Ga₂Al₂Sn [#127] by r2SCAN → plasma frequency ω_p 9.02 eV, √⟨v_F²⟩ 12.5 ×10⁵ m/s, figure of merit ρ_0λ 8.07 ×10⁻¹⁶ Ω m², smallest intraband plasma frequency 8.19 eV, Drude plasma energy (maximum over directions) 10.48 eV, resistivity–mean free path product along the best axis 6.38 ×10⁻¹⁶ Ω m²